Calculated properties

We ran r²SCAN+rVV10 on a vacuum-separated Hf0.5Zr0.5O2 (010) slab containing 6 cation planes and constructed from the antipolar orthorhombic structure (space group Pbca) (2 O replaced (2 F for each) per 51 Å² surface cell per side, layer-by-layer Hf/Zr ordering, indices of the 10.0 × 5.2 × 5.1 Å bulk cell) (remark: not checked against measurements) and found that its Δd_1,2/d_bulk (cation layers counted from the higher-vacuum-level face) is -1.1 %, its Δd_2,3/d_bulk (cation layers counted from the higher-vacuum-level face) is 0.3 %, its Δd_3,4/d_bulk (cation layers counted from the higher-vacuum-level face) is -0.2 %, its Δd_4,5/d_bulk (cation layers counted from the higher-vacuum-level face) is 0.3 % and its Δd_5,6/d_bulk (cation layers counted from the higher-vacuum-level face) is -1.1 %.